Calculated properties

compound, space group, theory, result
ScBiO3, Pnma, DFT-r2SCAN, Bi 6s orbital occupancy per atom 1.8; normalized first moment of the occupied Bi 6s projected density of states about the VBM -8.11 eV; Bi 6p orbital occupancy per atom 1.3; normalized first moment of the occupied Bi 6p projected density of states about the VBM -3.77 eV; Sc 3d orbital occupancy per atom 1.2; normalized first moment of the occupied Sc 3d projected density of states about the VBM -3.07 eV
SrCuNpSe4, P21/m, DFT-r2SCAN, "Cu 3d orbital occupancy per atom 9.6; copper 3d band centre (filled states only, Fermi level at zero) -2.43 eV; Np 6d orbital occupancy per atom 2.1; Np 5f orbital occupancy per atom 4.1; neptunium 5f band centre (filled states only, Fermi level at zero) -0.69 eV; Se 4p orbital occupancy per atom 4.7"
Pu2ZnF8, C2/m, r²SCAN+U, Zn 3d orbital occupancy per atom 9.9; normalized first moment of the occupied Zn 3d projected density of states about the VBM -5.59 eV; Pu 6d orbital occupancy per atom 0.9; normalized first moment of the occupied Pu 6d projected density of states about the VBM -6.06 eV; Pu 5f orbital occupancy per atom 5.2; normalized first moment of the occupied Pu 5f projected density of states about the VBM -0.60 eV
MnYbO4, I4_1/amd, r²SCAN+U, "Yb 5d orbital occupancy per atom 1.1; ytterbium 5d band centre (filled states only, Fermi level at zero) -4.09 eV; Yb 4f orbital occupancy per atom 13; ytterbium 4f band centre (filled states only, Fermi level at zero) -1.95 eV; Mn 3d orbital occupancy per atom 4.8; manganese 3d band centre (filled states only, Fermi level at zero) -4.75 eV"
Fe4YSi2, Pnnm, DFT-r2SCAN, "Y 4d orbital occupancy per atom 2.4; yttrium 4d band centre (filled states only, Fermi level at zero) -2.65 eV; Fe 3d orbital occupancy per atom 6.8; iron 3d band centre (filled states only, Fermi level at zero) -2.44 eV; Si 3p orbital occupancy per atom 3.2; silicon 3p band centre (filled states only, Fermi level at zero) -3.51 eV"
Al3InZn4Ca2, P-4m2, DFT-r2SCAN, "Zn 3d orbital occupancy per atom 9.9; zinc 3d band centre (filled states only, Fermi level at zero) -7.56 eV; In 5s orbital occupancy per atom 1.3; indium 5s band centre (filled states only, Fermi level at zero) -5.93 eV; In 5p orbital occupancy per atom 2.9; indium 5p band centre (filled states only, Fermi level at zero) -3.06 eV"
CdFeNpO6, P42nm, r²SCAN+U, Cd 4d orbital occupancy per atom 9.9; normalized first moment of the occupied Cd 4d projected density of states about the VBM -6.46 eV; Fe 3d orbital occupancy per atom 5.6; normalized first moment of the occupied Fe 3d projected density of states about the VBM -5.82 eV; Np 6d orbital occupancy per atom 1.7; normalized first moment of the occupied Np 6d projected density of states about the VBM -3.76 eV
CdTe, I4/m, r²SCAN+rVV10, Cd 4d orbital occupancy per atom 10; normalized first moment of the occupied Cd 4d projected density of states about the VBM -8.42 eV; Te 5s orbital occupancy per atom 1.9; normalized first moment of the occupied Te 5s projected density of states about the VBM -10.73 eV; Te 5p orbital occupancy per atom 5.1; normalized first moment of the occupied Te 5p projected density of states about the VBM -1.93 eV
UPb, I41/amd, DFT-r2SCAN, "Pb 6p orbital occupancy per atom 2.5; lead 6p band centre (filled states only, Fermi level at zero) -2.04 eV"
Pd4TiHf, C2/m, DFT-r2SCAN, "Hf 5d orbital occupancy per atom 2.8; hafnium 5d band centre (filled states only, Fermi level at zero) -2.73 eV; Ti 3d orbital occupancy per atom 2.7; titanium 3d band centre (filled states only, Fermi level at zero) -2.11 eV; Pd 4d orbital occupancy per atom 9.3; palladium 4d band centre (filled states only, Fermi level at zero) -3.25 eV"
IrIn3F, Cmmm, r²SCAN+rVV10, "Ir 5d orbital occupancy per atom 8.2; iridium 5d band centre (filled states only, Fermi level at zero) -2.51 eV; In 5s orbital occupancy per atom 1.3; indium 5s band centre (filled states only, Fermi level at zero) -4.79 eV; In 5p orbital occupancy per atom 1.4; indium 5p band centre (filled states only, Fermi level at zero) -2.84 eV"
TiCoPtGa, F-43m, DFT-r2SCAN, "Ga 4s orbital occupancy per atom 1.2; gallium 4s band centre (filled states only, Fermi level at zero) -7.95 eV; Ga 4p orbital occupancy per atom 2.7; gallium 4p band centre (filled states only, Fermi level at zero) -4.12 eV"
Ir2RhYB2, Cmmm, DFT-r2SCAN, "B 2p orbital occupancy per atom 2.5; boron 2p band centre (filled states only, Fermi level at zero) -4.82 eV"
GaZnAuAg, F-43m, DFT-r2SCAN, "Ag 4d orbital occupancy per atom 9.8; silver 4d band centre (filled states only, Fermi level at zero) -5.68 eV; Au 5d orbital occupancy per atom 9.7; gold 5d band centre (filled states only, Fermi level at zero) -5.44 eV; Zn 3d orbital occupancy per atom 10; zinc 3d band centre (filled states only, Fermi level at zero) -8.12 eV"
PtK3HS2O6Cl2, Cmc2_1, DFT-r2SCAN, K 3p orbital occupancy per atom 6.0; normalized first moment of the occupied K 3p projected density of states about the VBM -11.51 eV; Pt 5d orbital occupancy per atom 8.8; normalized first moment of the occupied Pt 5d projected density of states about the VBM -1.53 eV; H 1s orbital occupancy per atom 0.4; normalized first moment of the occupied H 1s projected density of states about the VBM -8.72 eV
C14H13BrO4, P-1, r²SCAN+rVV10, Br 4p orbital occupancy per atom 5.0; normalized first moment of the occupied Br 4p projected density of states about the VBM -2.42 eV